Computed values

crystal; space group; system; experiment; theory; remark; calculated band gap [eV]
TaAsCl; -; sheet, uniaxially strained by +0.8% along a shortest lattice vector; -; AM05; -; 0.00
GeSSe; -; sheet; -; PBE; doubtful: the gap is so narrow that the bands may be crossed or inverted; 0.13
Ta2O5; Cmmm; +2% biaxial strain in the (100) plane, other dimensions held; unstrained Ta2O5 (phase not stated): band gap = 3.9 eV; HSE06@PBE; -; 3.87
PbAl₂B₂O₇; R32, rhombohedral; -; -; PBE0@PBE; -; 6.76
MoVP2Br2; P-6m2; on the lattice of MoVP2Cl2; -; LDA; -; 0.00
Ba₂LaAg₅S₆; C2/m, monoclinic; -2.4% equibiaxial strain in (001); -; HSE06@PBE; -; 2.25
GeSiO4; C2; +3% biaxial strain in the (010) plane, other dimensions held; -; PBE; -; 3.51
Ba₂AlTaO₆; P4/mmm, tetragonal; -1% equibiaxial strain in (100); -; HSE06@PBE; -; 2.74
SiC; P6₃/mmc, hexagonal; -; SiC (6H, P63mc): band gap = 3.0 eV (298 K); GFN1-xTB (tight binding); -; 1.67
Sr₃Ti₂HfO₉; P4/mmm, tetragonal; +2.25% equibiaxial strain in (001); -; rSCAN; -; 2.03
Te₃MoO₁₂; R-3, rhombohedral; +0.5% equibiaxial strain in (0001); -; HSE06@PBE; -; 3.15
SnGeSi2O8; Pmmm; +1.5% uniaxial strain along [010], other dimensions held; -; SCAN; -; 2.77